We ran HSE06 on r²SCAN geometries on an O atom (bonded to 1 In, 1 Ga and 1 Zn at 1.81 to 2.15 Å) in reduced-density amorphous InGaZnO4 (ρ = 5.53 g cm⁻³) (quenched structure 7, no defects) (remark: such values missed their lab check; a learned potential made the glass; the sign means little, as η is near 1) and found that its ¹⁷O quadrupole coupling constant (C_Q) is -4.79 MHz.